DFT results

compound, space group, method, permittivity at 633 nm (ε1), permittivity at 633 nm (ε2)
Pt₉ZnSn₂, P4/mmm, r²SCAN, 5.7, 43
CmPd₃, Pm3̄m, r²SCAN, 9.8, 9.0
Sr₂Ni₃CuGe₂, P3m1, r²SCAN, -2.5, 9.2
Hf₄N₃, I4/mmm, r²SCAN, -6.6, 15
La₃Au₈Sn₃, Immm, r²SCAN, -11, 18
Zr₃NiIr₂InGa₂, Amm2, r²SCAN, 6.5, 25
Ba₃Y₃MgSe₈, R3̄m, r2SCAN+rVV10, 4.8, 0.27
La₅Ge₃C, P6₃/mcm, r²SCAN, 9.0, 15
ScHf₃Si₄, Pm, r²SCAN, 2.0, 19
Nb₃AlC₂, P6₃/mmc, r²SCAN, 1.4, 38
Rh₆PdPt, C2/m, r²SCAN, -35, 30
La2Rh3ZnSn4, P-4m2, r²SCAN, -3.6, 13
Ba₂Au₆GeSi, C2/m, r²SCAN, -6.0, 14
Ba2Pd4AgGa3, P-4m2, r²SCAN, -5.4, 13
Ti₂FeCu, Fm3̄m, r²SCAN, 5.4, 14
Y₂Ru₂B₂C, C2/m, r²SCAN, 6.1, 18